Task: estimate the DFT-r2SCAN result for Cl on As's site in zinc-blende AlAs (F-43m) (charge +2) (remark: rough, as an atom is too loosely held to be harmonic).
Answer: radial force constant of the shortest Cl–Al pair -0.7 eV/Å², Cl–Al stretching force constant for the 2nd to 3rd nearest Al atoms -1.0 eV/Å² and k_stretch(Cl–Al) for the 4th nearest Al -1.0 eV/Å²